Calculated properties

1. bilayer with WSSe on top of MoS2: r2SCAN+rVV10 with HSE06 band edges conduction band discontinuity ΔE_c (positive if higher in WSSe) 0.810 eV